First-principles data

crystal	symmetry	system	functional	result
Ge₃Si	#186	neutral point defect Si_Ge (next to 1 Ge and 3 Si), 32-atom supercell	PBE0@PBE	calculated largest energy gap near the Fermi level 1.527 eV; calculated ε(lowest unoccupied) − ε(highest occupied) 1.527 eV
Pb₂SSe	#156	-	PET-MAD-S 1.6 (machine-learned potential)	cell volume per atom 28.6 Å³ per atom
CsCl-type RuAl	-	neutral point defect Hᵢ, 32-atom supercell	r2SCAN meta-GGA	near-Fermi-level density of states (DOS, window half-width ≈ 0.4 eV) 0.651 states/eV per atom
In5As4Sb	I-4m2	-	MACE-MPA-0 (machine-learned potential)	heat of formation -0.21 eV atom⁻¹